Simulation summary

We ran HSE06 hybrid DFT on hexagonal Ba1 Ge2 Rh3 (P6/mmm) and found that its bulk modulus K is 139 GPa.
We ran MACE-MPA-0 (machine-learned potential) on Ba2Zn4SiGe3O14 (Pm) and found that its bulk modulus K is 83 GPa.
When orthorhombic Ag7 Cu1 (Cmmm) is calculated with EAM (force field), the bulk modulus K is 109 GPa.
When trigonal Pt1 Se6 Ti2 (P-31m) is calculated with rev-vdW-DF2, the bulk modulus K is 34 GPa.
When hexagonal Cu1 Ga2 Ti6 (P-62m) is calculated with PET-MAD-S 1.6 (machine-learned potential), the bulk modulus K is 113 GPa.
We ran PET-MAD-S 1.6 (machine-learned potential) on tetragonal Br2 Cs1 F2 Rb1 (I4mm) and found that its bulk modulus K is 21 GPa.
When monoclinic Nb1 Pd1 S6 Ta1 (Cm) is calculated with r2SCAN+D3(BJ), the bulk modulus K is 48 GPa.
When tetragonal Au2 Ca2 Zn1 (P4/mbm) is calculated with PET-MAD-S 1.6 (machine-learned potential), the bulk modulus K is 53 GPa.
When orthorhombic Se1 Te7 Zn8 (Pmm2) is calculated with PET-OMat-S (machine-learned potential), the bulk modulus K is 44 GPa.
We ran GFN1-xTB (tight binding) on monoclinic Al1 As2 Ga3 N1 P1 (Cm) and found that its bulk modulus K is 69 GPa.
We ran DFT (PBEsol) on Pt6Zn2Pb3Sb (Pm) and found that its bulk modulus K is 120 GPa.
When trigonal Br6 Mg1 Rb1 Sb1 (P312) is calculated with PET-OMat-S (machine-learned potential), the bulk modulus K is 12 GPa.